Calculated properties

crystal  system  theory  remark  binding energy (positive if bound) relative to 2 separate atoms of interstitial H 4.9 Å into the amorphous InGa3Zn2O8 (Fermi level at the CBM of amorphous InGa3Zn2O8) [eV]
an O vacancy with added 2 H near the interface of amorphous HfO2 on amorphous InGa3Zn2O8  2.5 Å into the amorphous InGa3Zn2O8 from interface 1  HSE06 hybrid DFT  one site in one model; includes a wider rearrangement of the stack; not checked against measurements  -0.22